Au5 In3 (space group Cmcm), neutral V_In defect (9-fold site), 32-atom supercell; DFT-HSE06; density of states within about 0.4 eV of the Fermi level: 0.295 states/eV per atom
Rb2 Sb2 Ti1 (space group Ibam); PET-OMat-S (machine-learned potential); bulk modulus: 16 GPa
Ag1 F6 Ge1 Tl1 (space group P312); DFT-PBEsol; shear modulus (Hill average): 5.85 GPa; Young's modulus (Hill average): 16.32 GPa; elastic constant C11: 50.37 GPa; elastic constant C12: 43.01 GPa
Ta5VCN5 (space group P3m1); DFT-HSE06; density of states within about 0.4 eV of the Fermi level: 0.204 states/eV per atom
Mo1 Nb1 Se4, neutral V_Nb defect in a sheet, vs. pure elements, 36 atoms/cell; rMS-RPBEl (remark: doubtful: it includes the strain energy of another functional's geometry); formation energy: 5.18 eV
Ge6 Si1 Sn1 (space group Cm); DFT-PBEsol; density of states within about 0.4 eV of the Fermi level: 0.080 states/eV per atom
Mn3Ge (space group P63/mmc), Ag substituting for Ge, 25% Ag; TASK; density of states within about 0.4 eV of the Fermi level: 0.631 states/eV per atom; spin polarisation near the Fermi level: -39.50 %; net spin moment of the cell: 39.01 μB; largest spin moment on one atom: 3.310 μB
Ba1 Ga1 Pt1 Sn2 (space group I4mm), Sb_Sn defect, x_Sb = 25%; rMS-RPBEl; density of states within about 0.4 eV of the Fermi level: 0.336 states/eV per atom
Ca1 Co1 P2 Rh1 (100) surface (space group I-4m2), 3.9 Å thick layer; DFT-HSE06; calculated band gap: 0.00 eV
Ca4 Pd1 Pt2 (space group R-3m); PET-OMat-S (machine-learned potential); bulk modulus: 52 GPa
Au2 C1 Ti2 (10-11) surface (space group R-3m), 10.5 Å thick layer; DFT-PBEsol; calculated band gap: 0.00 eV
rock-salt PbSe (space group Fm-3m), Ru substituting for Pb, 1 in 16; DFT-PBEsol; calculated widest gap near the Fermi level: 0.430 eV; calculated gap between filled and empty levels: 0.000 eV [experimental value: undoped PbSe (NaCl type, Fm-3m): band gap 0.26 eV (at L)]